Computed values

ScInN2 [Pna21] by PBEsol, with the gap widened to HSE06's -> ε∞ (scissor-corrected to the HSE06 gap) 5.8, static relative permittivity εr with the bandgap opened to match HSE06 12.0